scalar-relativistic Hartree-Fock run on pair of neutral F and Hg atoms in vacuum, lowest state found, referenced to the free atoms (remark: not checked against measurements) finished: interaction energy at a separation of 0.25 Å = 6961.5 eV, interaction energy at a separation of 0.3 Å = 4475.3 eV, interaction energy at a separation of 0.35 Å = 3007.6 eV, interaction energy at a separation of 0.4 Å = 2103.7 eV, interaction energy at a separation of 0.45 Å = 1512.3 eV, interaction energy at a separation of 0.5 Å = 1104.7 eV
PBEsol (partly with r2SCAN force constants) + T-matrix and Boltzmann transport run on gallium phosphide (GaP), interstitial Cu (Cuᵢ), +1 charge state, 1 × 10²⁰ defects per cm³, excluding phonon scattering by free carriers (remark: the same calculation in r2SCAN missed its lab check on dopants that give free carriers; the defect's scattering is probably a little low; may not be converged in the phonon mesh) finished: relative reduction in κph (300 K) = 65 %, additional thermal resistivity at 300 K = 19 m K/kW
DFT (r2SCAN) run on amorphous form of InGaZnO₄, In atom (with a share of the trapped electrons; neighbours O at 2.14, 2.25, 2.26, 2.29 and 2.46 Å; nearest metal Zn at 2.69 Å; 1.94 Å from the defect) at an O vacancy (charge 0; the missing O was bonded to 1 In and 3 Zn; nearest metals Zn at 1.6 Å, Zn at 1.8 Å, In at 1.9 Å, Zn at 2.5 Å and Ga at 3.3 Å) (remark: a learned potential made the glass) finished: change in s-orbital occupation in the atomic sphere relative to the same atom in the defect-free structure = 0.09
HSE06 on r2SCAN geometries run on amorphous Ga-Zn-O with Ga:Zn = 1:5, O atom (bonded to 4 Zn; 2.81 Å from the defect) at an O vacancy holding one H (charge +1; as H on metal; the missing O was bonded to 4 Zn; nearest metals Zn at 1.7 Å, Zn at 2.1 Å, Zn at 2.7 Å, Zn at 2.7 Å and Ga at 3.2 Å) (remark: such values missed their lab check; a learned potential made the glass) finished: ¹⁷O quadrupolar coupling constant C_Q = 5.09 MHz
hybrid DFT (HSE06) run on gallium nitride (GaN), substitutional Pd on the Ga site (Pd_Ga), N↑ − N↓ equivalent to 2 μB at q = -1 and 1 μB at q = -2 (remark: such values missed their lab check) finished: Franck–Condon shift dFC in charge state -1, from the geometry of charge state -2 = 0.54 eV, Huang-Rhys parameter for charge state -1, from the relaxed geometry of charge state -2 = 12, ħΩ (charge -1, -1/-2 configuration coordinate) = 39 meV, Franck–Condon shift dFC in charge state -2, from the geometry of charge state -1 = 0.53 eV, Huang-Rhys parameter for charge state -2, from the relaxed geometry of charge state -1 = 12, ħΩ (charge -2, -1/-2 configuration coordinate) = 36 meV
RPBE//rev-vdW-DF2 run on CH₃OH adsorbate on the Al/Co-terminated CoAl(110) facet (remark: the same calculation in rev-vdW-DF2 missed its lab check) finished: energy of adsorption (negative = exothermic) = -0.12 eV, formation energy taking CH₄(g), H₂O(g) and H₂(g) as reference states = 1.17 eV
HSE06 + Boltzmann transport with a constant mean free path run on strontium indium nitride (Sr₄In₂N) [I4₁/amd, No. 141], DFT-r2SCAN optimised crystal structure (remark: the same calculation in r2SCAN missed its lab check; so anisotropic that a polycrystal's value can lie far from the mean) finished: ordinary RH at 295 K (H ∥ a, low-field limit, negative if electron-like) = 21.4 ×10⁻¹⁰ m³/C, ordinary Hall resistivity per unit field ρH/B at 295 K for weak B along c (negative for electron-like conduction) = 9.52 ×10⁻¹⁰ m³/C, direction-averaged ordinary low-field Hall coefficient RH at 295 K (negative for electrons) = 17.5 ×10⁻¹⁰ m³/C
r2SCAN+rVV10 run on a free-standing (111) film of 5 cation layers cut from polar orthorhombic (Pca21) Hf0.5Zr0.5O2, polar axis c, Hf and Zr in alternate planes, at +3% biaxial strain, bare (remark: not checked against measurements) finished: mean cation q_Bader (cation layer 1 from the +P face) = 2.63 e, mean cation q_Bader (cation layer 2 from the +P face) = 2.67 e, mean cation q_Bader (cation layer 3 from the +P face) = 2.67 e, mean cation q_Bader (cation layer 4 from the +P face) = 2.68 e, mean cation q_Bader (cation layer 5 from the +P face) = 2.64 e
r2SCAN ΔSCF on r2SCAN+rVV10 geometries run on am-SiO₂ with a surface OH concentration of 4.1 per nm², Ga atom (in a molecule with no bond to the surface; bonded to 3 C) of intact adsorbed GaMe3, surface coverage 0.69 nm⁻² (remark: not checked against measurements; one small patch, and a learned potential made the glass; the surface is metastable, as it has a lower form) finished: Ga 2p3/2 core-level shift with respect to Ga bound to 3 C in gaseous Ga(CH3)3 = -0.91 eV, initial-state part of the Ga 2p3/2 shift (relative to Ga bonded to 3 C in gaseous GaMe3) = -0.14 eV, final-state (screening) part of the Ga 2p3/2 shift (relative to Ga bonded to 3 C in gaseous GaMe3) = -0.77 eV
rev-vdW-DF2 run on reaction MoCp(CO)2(NO)* → MoCp(CO)2* + NO* on Mo(110) precovered with 1.7 (Cp) per nm², slab area 1.75 × 10⁻¹⁴ cm² per cell (remark: the barrier may be too high, as the path starts above the reactants' lowest state) finished: Mo-O bond length in the transition state (breaking bond) = 2.77 Å, magnitude of the imaginary frequency at the transition state in the rigid-slab approximation = 130 1/cm, net charge on the adsorbate at the saddle point (Bader partitioning) = -3.16 e, E_ZPE(TS) − E_ZPE(IS) = -0.02 eV
DFT (r2SCAN) run on amorphous Ga-Zn-O with Ga:Zn = 5:1, O atom (neighbours Ga at 1.86 Å (which has 4 O), Ga at 1.90 Å (4 O), Ga at 1.97 Å (3 O); 2.76 Å from the defect) at an O vacancy (charge +1; the missing O was bonded to 2 Ga and 1 Zn; nearest metals Ga at 1.8 Å, Zn at 2.0 Å, Ga at 2.7 Å, Ga at 3.2 Å and Ga at 3.7 Å) (remark: not checked against measurements; a learned potential made the glass; this form is never the stable one in HSE06) finished: A_iso(¹⁷O) = -81.0 MHz, smallest-magnitude ¹⁷O A-tensor principal component = -67.0 MHz, intermediate-magnitude principal value of the ¹⁷O hyperfine tensor = -67.0 MHz, ¹⁷O hyperfine principal value (largest in magnitude) = -109 MHz
r2SCAN on r2SCAN+rVV10 geometries run on β-Ga₂O₃ film (C2/m phase, (100) orientation, free-standing, 6 cation layers), indexed using lattice parameters 12.2, 3.0 and 5.8 Å, applied biaxial strain of +2%, nothing adsorbed (remark: not checked against measurements) finished: surface energy σ (mean of both faces, relative to the equally strained crystal) = 0.76 J/m^2, energy relative to the bulk β (C2/m) phase without strain = 158.4 meV per cation, energy of the equally strained crystal that it was cut from relative to the bulk β (C2/m) phase without strain = 13.6 meV per cation, absolute difference in E_vac between the top and bottom surfaces = 0.00 eV
r2SCAN+rVV10 run on Pca2_1 HfO₂ (111) slab in vacuum (5 cation layers), polar direction c, strained -3% along both in-plane directions, no surface passivation, sides designated by the polarization of the bulk-truncated slab (remark: not checked against measurements; the film left that phase as it relaxed, and what it became depends on the search) finished: effective CN in cation plane 1, counted from the surface toward which the polarization points = 6.6, effective CN in cation plane 2, counted from the surface toward which the polarization points = 7.2, effective CN in cation plane 3, counted from the surface toward which the polarization points = 7.0, effective CN in cation plane 4, counted from the surface toward which the polarization points = 7.2, effective CN in cation plane 5, counted from the surface toward which the polarization points = 6.6
DLPNO-CCSD(T)/CBS//B3LYP-D4 plus ωB97M-V/SMD solvation run on the aqueous cleavage of the Ga-As bond of Ga(OH)2(H2O)-AsH2 (a cluster model of GaAs) by acid hydrolysis with H3O⁺, 3 further explicit waters, etchant at 1 mol/L, hydrolysis (remark: this method missed its lab check; includes the metal's uptake of water; the metal may hold too few waters) finished: complexation free energy at 25 °C (reactant complex minus separated reactants) = -6.9 kJ mol⁻¹, ΔG‡ of the first step (H transfer) measured from the separated reactants at 25 °C = 71.8 kJ mol⁻¹, G_rel of the intermediate (bond retained, no new ligand but H₂O on the metal, T = 25 °C, isolated reactants as zero) = 21.7 kJ mol⁻¹, ΔG(separated reactants → product complex) at 25 °C = 10.4 kJ mol⁻¹
RPBE//r2SCAN+rVV10 run on Ge(001)-(2×1):H surface, apart from the reacting sites, reaction Ge2H6(g) → GeH3* + GeH3* (dissociative adsorption; GeH3 goes to the Ge atom and GeH3 to the Si atom) at the two atoms of one dimer (bare Ge and bare Si), slab model with a 2.56 nm² lateral cell (remark: r2SCAN+rVV10 missed its lab check on barriers; other bonds change too; the product isn't quite the equation's) finished: energy barrier of the reverse step = 1.03 eV
r2SCAN+rVV10 run on RP-phase Sr₄Ti₃O₁₀ co-doped with 1 Al and 1 Nb at the Ti site per 2 f.u., lowest arrangement found, stress-free, space group Cmmm (remark: not checked against measurements) finished: O-projected weight of the valence band edge = 0.99, fractional contribution of titanium to the conduction band edge = 0.95